{"formula": "non-crystalline Ga2O3", "case": "O atom (bonded to 4 Ga; 3.19 Å from the defect) at interstitial H (charge +1; as a hydroxyl; nearest metals Ga at 2.2 Å, Ga at 2.3 Å, Ga at 2.6 Å, Ga at 2.9 Å and Ga at 2.9 Å)", "xc": "DFT-r2SCAN", "remark": "such values missed their lab check; a learned potential made the glass; includes a lasting rearrangement of the glass", "quadrupole coupling C_Q of ¹⁷O [MHz]": 2.77, "field-gradient asymmetry η": 0.42}
{"formula": "amorphous In-Ga-Zn oxide (In:Ga:Zn = 4:2:3)", "case": "O atom (bonded to 1 In and 2 Ga at 1.82 to 2.20 Å), defect-free, quenched sample 3", "xc": "LAK on r2SCAN geometries", "remark": "such values missed their lab check; a learned potential made the glass", "quadrupole coupling C_Q of ¹⁷O [MHz]": 4.71}